Calculated properties

rev-vdW-DF2 gives the sublimation Hf2(acac)2(OiPr)6(s) → Hf2(acac)2(OiPr)6(g) (molecular crystal (hypothetical), prototype: Zr analogue, space group: P1̄, f.u. per primitive cell: 1) (remark: this method missed its lab check on differences between like compounds; probably too high, as the crystal has no thermal expansion or disorder) a ΔS_sub(298 K, 1 bar) of 337 J/(mol K).